Computed values

When substitutional gadolinium on the lanthanum site (site 1 of 2) in C-type lanthana (1 in 16) is calculated with DFT-PBEsol, the substitution energy E_sub is -0.06 eV.

We ran PET-OMat-S (machine-learned potential) on Pd substituting for Ta in TaCo2Al (space group Fm-3m) (1 in 8) and found that its substitution energy E_sub is 0.67 eV.

We ran DFT-HSE06 on Nb substituting for Te in Ba2CuTeO6 (space group I4/mmm) (1 in 4) and found that its substitution energy E_sub is -3.80 eV.

We ran DFT-HSE06 on substitutional sulfur on the tellurium site (site 1 of 3) in a sheet of ordered W0.5Mo0.5Se0.5Te1.5 (1 in 18) (remark: doubtful: it includes the strain energy of another functional's geometry) and found that its substitution energy E_sub is -1.03 eV.

We ran rVV10 on substitutional selenium on the arsenic site in lithium thorium arsenide Li2ThAs2 (space group P-3m1) (1 in 18) (remark: doubtful: it includes the strain energy of another functional's geometry) and found that its substitution energy E_sub is -0.77 eV.

We ran DFT-r2SCAN on substitutional hafnium on the titanium site (3-fold site) in α-Ti3C2Si (1 in 24) and found that its substitution energy E_sub is 0.22 eV.

When substitutional cobalt on the nickel site in B20 nickel monosilicide (space group P2_13) (1 in 16) is calculated with DFT (LDA) (remark: doubtful: it includes the strain energy of another functional's geometry), the substitution energy E_sub is -0.55 eV.

We ran DFT-PBEsol on substitutional potassium on the cesium site in cesium ytterbium chloride CsYbCl3 (space group R-3m) (1 in 7) and found that its substitution energy E_sub is 0.49 eV.

We ran PET-OMat-S (machine-learned potential) on P substituting for S (site 3 of 4) in Ti2Sn2S5Se3 (space group Cm) (1 in 10) and found that its substitution energy E_sub is 1.77 eV.

We ran PET-OMat-S (machine-learned potential) on substitutional antimony on the tellurium site (site 3 of 3) in ordered PtSe1.4Te0.6 (space group P1) (1 in 6) (remark: doubtful: it includes the strain energy of another functional's geometry) and found that its substitution energy E_sub is 0.12 eV.

We ran AM05 on substitutional tantalum on the tungsten site in WZn6 intermetallic (space group Fm-3m) (1 in 4) (remark: doubtful: it includes the strain energy of another functional's geometry) and found that its substitution energy E_sub is 0.45 eV.

We ran r²SCAN+SOC on Te substituting for As in chalcopyrite CdSnAs2 (space group I-42d) (1 in 20) (remark: doubtful: it includes the strain energy of another functional's geometry) and found that its substitution energy E_sub is 0.21 eV.

When substitutional cobalt on the rhodium site (14-fold site) in scandium iron rhodium boride Sc2FeRh5B2 (space group P4/mbm) (1 in 20) is calculated with DFT-PBEsol, the substitution energy E_sub is 0.68 eV.

We ran AM05 on substitutional palladium on the copper site (next to 6 Hf and 3 Zn) in HfCuZn intermetallic (space group P31m) (1 in 9) (remark: doubtful: it includes the strain energy of another functional's geometry) and found that its substitution energy E_sub is -0.95 eV.

When substitutional selenium on the phosphorus site (next to 4 In) in ordered In0.875Al0.125P0.25Sb0.75 (space group Pm) (1 in 4) is calculated with DFT-PBEsol, the substitution energy E_sub is -0.32 eV.

We ran MACE-MPA-0 (machine-learned potential) on V substituting for Cd (next to 3 S and 1 Te) in MgCd2STe2 (space group P3m1) (1 in 8) and found that its substitution energy E_sub is 1.23 eV.